Calculated properties

Crystal	Symmetry	Case	Functional	Remark	Result
atomic H adsorbed on W(110), with half a layer of O in threefold hollows (2×1)	-	surface coverage 0.88 /nm²	r²SCAN+rVV10	-	shortest bond from adsorbate H to surface W 1.86 Å
Ru_2 adsorbed on pristine β-Si$_{3}$N$_{4}$(0001)	-	lowest-energy flat-lying configuration	r²SCAN+rVV10	the surface is metastable, as it has a lower form	shortest Ru-Ru distance within the cluster 2.43 Å; shortest distance to a surface N atom 1.95 Å; net Bader charge on the cluster 0.44 e; net Hirshfeld spin moment on the cluster 2.1 μB; adhesion energy against the free cluster frozen in this shape (positive if bound) 8.26 eV
O-deficient, Tm-doped monoclinic Hf$_{0.5}$Zr$_{0.5}$O$_{2}$ (P21/c), 18.8% of cation sites holding Tm and 4.69% of O sites empty for charge neutrality	-	σ = 0, single SQS configuration, Hf$_{13}$Zr$_{13}$Tm$_{6}$O$_{61}$	DFT (LDA)	not checked against measurements	mean optical permittivity 4.89
gaseous MoO2Cl(OtBu)⁺	-	doublet, cation of: (tert-butoxo)chlorodioxomolybdenum	ωB97X-D3(BJ)	-	shortest Mo-O distance (center to ligand) 1.651 Å; longest Mo-O distance (center to ligand) 1.969 Å; Mo-Cl distance 2.215 Å; smallest Cl-Mo-O angle 112 degrees; largest Cl-Mo-O angle 113 degrees; smallest O-Mo-O angle 106 degrees
hydrogen loss from adsorbed N$_{2}$H$_{4}$ (N$_{2}$H$_{4}$* → NH$_{2}$NH* + H*) on the Ir(111) slab carrying 1.9 preadsorbed C5H4Me groups per nm²	-	supercell area of 1.61 nm²	harmonic transition-state theory on rev-vdW-DF2	this method missed its lab check on clean surfaces' barriers	log10 of the forward rate constant in s⁻¹ (200 °C) 6.0; log10 of the forward rate constant in s⁻¹ (300 °C) 7.0; log10 of the forward rate constant in s⁻¹ (400 °C) 7.7; log10 of the backward rate constant in s⁻¹ (300 °C, per site at unit coverages) 5.3
shorted metal-ferroelectric-metal structure of Pca2_1 Hf$_{0.5}$Zr$_{0.5}$O$_{2}$(001) with Mo(110) as top and bottom electrodes	-	8 cation planes thick, ordered alloy, bcc Mo strained to fit the film, abrupt single-domain model, polarization counted from cubic fluorite, polarized from bottom to top, with one O vacancy in the outermost layer at the top interface, one per 79 Å², neutral cell	r²SCAN+rVV10	not checked against measurements	distance from the emptied site to the nearest Zr (after relaxation) 2.23 Å; distance from the emptied site to the nearest O (after relaxation) 2.12 Å; distance from the emptied site to the nearest Mo (after relaxation) 2.08 Å; distance from the emptied site to the nearest Hf (after relaxation) 2.37 Å
the gas-phase dissociation HfCl4(NHMe2) → HfCl3(NHMe2) + Cl	-	-	r²SCAN-D4//ωB97X-D3(BJ)	not checked against measurements	bond dissociation energy at 0 K 5.11 eV
bare monoclinic-phase HfO$_{2}$ ($\bar{1}$11) substrate	-	N atom (bonded to 3 H, and to Hf of the surface; donating an H bond to O) of intact adsorbed NH3, at a coverage of 0.76/nm²	r²SCAN ΔSCF on r²SCAN+rVV10 geometries	not checked against measurements	core-level N 1s binding-energy shift (relative to N bonded to 3 H in gaseous NH3) 0.17 eV; initial-state part of the N 1s shift (relative to N bonded to 3 H in gaseous NH3) 2.02 eV; final-state (screening) part of the N 1s shift (relative to N bonded to 3 H in gaseous NH3) -1.85 eV
Au4 cluster on Pt(111)	-	lowest-energy flat-lying configuration	r²SCAN+rVV10	the program warned about an electronic state	shortest Au-Au distance within the cluster 2.78 Å; shortest distance to a surface Pt atom 2.69 Å; net Bader charge on the cluster 0.01 e; net Hirshfeld spin moment on the cluster 0.0 μB; adhesion energy against the free cluster frozen in this shape (positive if bound) 7.90 eV
hydrogenated a-SiC containing 42 atom % H (Si$_{40}$C$_{44}$H$_{60}$ supercell)	-	reaction Si-Si + H2O → Si-OH + H-Si of one molecule with one Si-Si bond, at one 2.49 Å bond picked for a low product, with the attacked Si bonded to 1 H, 2 C and 1 Si, and the leaving Si to 3 C and 1 Si at angles of 98°, 107° and 135° to the bond, with the molecule beside it, before it reacts	r²SCAN+rVV10	the glass is a bond-switching model	distance from the attacked Si to the leaving Si 2.48 Å; distance from the attacked Si to the molecule's O 5.15 Å; distance from the molecule's O to the transferred H 0.97 Å; distance from the leaving Si to the transferred H 5.96 Å
Rh (rhodium)	Fm$\bar{3}$m, cubic	Cl on an interstitial site at the 90° (edge) 1/2⟨110⟩ dislocation, dislocation with b = 1/2⟨110⟩ lying along ⟨112⟩ in the (111) slip plane, defect–image distance 9.3 Å along the line	DFT (PBEsol)	-	distance from Cl to its nearest atom (in the bulk) 2.13 Å; Löwdin charge of Cl (in the bulk) 0.60 e
one Cr adatom on free-standing monolayer h-BN with a Stone-Wales defect	-	-	r²SCAN+rVV10	this method missed its lab check; the atom heals the defect; the highest hop lies on one face, not in the crossing	energy relative to the free atom (at the transition state for passing through) -0.05 eV; energy relative to bulk Cr (at the transition state for passing through) 3.70 eV; energy relative to an adatom on the pristine sheet (at the transition state for passing through) 0.21 eV
surface reaction SiBrI$_{2}$(ads) → SiBrI(ads) + I(ads) on C49-TiSi$_{2}$(021) with Si termination (lattice parameters a < c < b)	-	-	harmonic transition-state theory on r²SCAN+rVV10//rev-vdW-DF2	the same calculation in rev-vdW-DF2 missed its lab check on barriers; the surface itself rearranges; further bonds break past the saddle	log10 of the backward rate constant in s⁻¹ (300 °C, per site at unit coverages) 5.2
ZrO$_{2}$ + 3.12 at.% Sr (cation basis), orthorhombic Pbca, antipolar, with 1.56% of O sites empty to balance the dopant charge	-	ε$_{xx}$ = ε$_{yy}$ = -2% referred to the polar phase's (111) plane, this phase's own lowest-energy orientation, one SQS realization, Zr$_{31}$SrO$_{63}$	DFT (r2SCAN)	not checked against measurements	shortest edge of the pseudocubic cell 5.025 Å; middle edge of the pseudocubic cell 5.092 Å; longest edge of the pseudocubic cell 5.246 Å
polar orthorhombic (Pca21) Hf0.5Zr0.5O2 with Lu on 12.5% of the cation sites and Ta on 12.5% of the cation sites	-	stress-free, one quasi-random Hf12Zr12Lu4Ta4O64 cell, uniform polarization reversal with the polar and spacer layers swapping roles	r²SCAN+rVV10	another path to the same state is lower	volume per cation site (at the transition state) 35.82 Å³; calculated band gap (at the transition state) 4.47 eV
gaseous GeEt3Cl	-	name: chlorotriethylgermane	r²SCAN-D4//ωB97X-D3(BJ)	not checked against measurements	vertical ionization energy 9.11 eV; adiabatic ionization energy 8.52 eV
electron-attachment-induced fragmentation of vapor-phase SnClI$_{2}$ into SnClI⁻ and neutral I	-	-	PBE0-D3(BJ)//ωB97X-D3(BJ)	not checked against measurements	thermochemical threshold energy at 0 K -0.74 eV
amorphous InGaZnO$_{4}$	-	In atom (bonded to 4 O at 2.03 to 2.11 Å), defect-free, melt-quenched sample 4	HSE06 on r²SCAN geometries	such values missed their lab check, which had only other elements; a learned potential made the glass	quadrupole coupling C_Q of ¹¹⁵In 234 MHz
Si (silicon)	-	N$_{i}$	r²SCAN with HSE06 band edges	a lower state may be missing; unreliable, as a larger cell changes the relaxation energy greatly	mean phonon energy (electron capture at charge +1) 24 meV
AlMe2Cl adsorbed on hydroxylated monoclinic ZrO2(001), with 7.5 bridging OH per nm²	-	coverage 0.93 per nm², intact	RPBE-D3//r²SCAN+rVV10	not checked against measurements; counts from the monomer, though the vapour can be largely dimers	adsorption energy (negative if bound) -1.71 eV
W on Hf's site in free-standing monolayer 1T-HfS2	-	-	r²SCAN+rVV10	-	most stable charge with Fermi level in mid gap 0.00 e
Cl on O's site in amorphous In2O3	-	mean over sites, Fermi level at the conduction band minimum, against ½Cl2 and ½O2	HSE06 (relaxed in HSE06)	a learned potential made the glass; not checked against measurements; some sites trap no further electrons	formation energy (charge +1) 1.32 eV
theta-Al2O3	C2/m	interstitial H, charge 0, spin 1/2, about Cs symmetry, nucleus: O with 3 Al at 1.77 to 1.87 Å, 2.21 Å from the atom with the most spin, mean of 2 alike	r²SCAN on HSE06 geometries	this charge is never the stable one; in a test radical the isotropic part was over 25% off the all-electron value	isotropic ¹⁷O hyperfine coupling a -40.8 MHz; axial ¹⁷O hyperfine coupling b (A∥ = a + 2b) -7.60 MHz
N on O's site in amorphous In-Ga-Zn oxide (In:Ga:Zn = 2:1:3)	-	charge -1, as a nitride ion, with N bonded to Zn at 1.88 Å, Zn at 2.04 Å, In at 2.14 Å, In at 2.30 Å	DFT (r2SCAN)	a learned potential made the glass	highest harmonic wavenumber of the defect's atoms, with the host held 575 cm-1; Bader charge of that N -1.48 e
reaction Pt(MeCp)(CH3)2* → Pt(MeCp)(CH3)* + CH3* on Si-terminated PtSi(011) (axes b < a < c)	-	-	RPBE//rev-vdW-DF2	the barrier may be far too high, as the path may not begin at the reactant's lowest pose	activation barrier from the adsorbed reactant 0.54 eV
a-InZnO (In:Zn = 1:1)	-	In atom (bonded to 5 O; 2.12 Å from the defect) at an O vacancy (charge 0; the missing O was bonded to 4 In; nearest metals In at 1.9 Å, In at 2.1 Å, In at 2.2 Å, In at 2.4 Å and Zn at 3.5 Å)	DFT (r2SCAN)	such values missed their lab check, which had only other elements; a learned potential made the glass; it may ionize in a larger cell	quadrupole coupling C_Q of ¹¹⁵In -260 MHz; field-gradient asymmetry η 0.15
fluorine substituting for oxygen in amorphous gallium zinc oxide with Ga:Zn = 2:1	-	at an O site with original bond lengths of 1.83 and 1.94 Å (Ga–O) and 2.09 Å (Zn–O)	HISS	a learned potential made the glass; not checked against measurements; one site in one model	reaction energy of filling the O vacancy (negative if favourable) (from ½F2, charge 0 when empty and +1 when filled, Fermi level at the conduction band minimum) -4.05 eV; reaction energy of filling the O vacancy (negative if favourable) (from ½F2, charge +2 when empty and +1 when filled, Fermi level at the conduction band minimum) -6.19 eV
the reaction TiCl4* + Si* → TiCl3* + SiCl* on Si-terminated TiSi(210) (axes b < c < a)	-	-	rev-vdW-DF2	-	Ti-Cl distance in the transition state (breaking bond) 3.02 Å; Cl-Si distance in the transition state (forming bond) 2.20 Å; magnitude of the transition state's imaginary frequency (rigid slab) 65 cm-1; net Bader charge on the adsorbate in the transition state -0.94 e; zero-point correction to the forward barrier -0.01 eV
SiC (silicon carbide)	P6$_{3}$mc, hexagonal	As_C at a triple Shockley stacking fault (3SSF) of type (5,3) on (0001), 4H polytype, Zhdanov symbol read towards the Si-terminated face, charge state q = +1	r²SCAN (VASP)	not checked against measurements; uncertain by about 0.01 eV from the potential step across the fault	segregation energy (on the site nearest the fault plane, negative if bound, from the bulk's cubic site, from the side of the polar fault on which the guest's energy is lower) 0.235 eV; segregation energy (on the lowest site near the fault, negative if bound, from the bulk's cubic site, from the side of the polar fault on which the guest's energy is lower) 0.109 eV
Si on Ti's site in a stack of monoclinic HfO$_{2}$(010) between TiN(001) electrodes	-	electrode surface layer at interface 1, local coordination 5×N + 1×O, areal concentration 9.4×10¹³ cm⁻²	DFT (r2SCAN)	one site in one model; only its sign was checked against measurements	shift of the electron barrier (positive if the effective work function rises) -0.09 eV
reaction HBr* → Br* + H* on Mo/N-terminated β-Mo2N(001)	-	-	rev-vdW-DF2	the saddle is mainly another motion than the bond's breaking	Br-H distance in the transition state (breaking bond) 1.47 Å; magnitude of the transition state's imaginary frequency (rigid slab) 55 cm-1; net Bader charge on the adsorbate in the transition state -0.03 e; zero-point correction to the forward barrier -0.03 eV
•Si≡N3 defect near the interface of Si$_{3}$N$_{4}$ on polar-face Al$_{0.25}$Ga$_{0.75}$N	-	1.0 Å into the amorphous Si3N4 from interface 2, the N face, (000-1), of Al0.25Ga0.75N against Si3N4, total charge 0, reaction: Si• + H2 → Si-H + H	HISS	one path at one site in one model; not checked against measurements	forward barrier 0.58 eV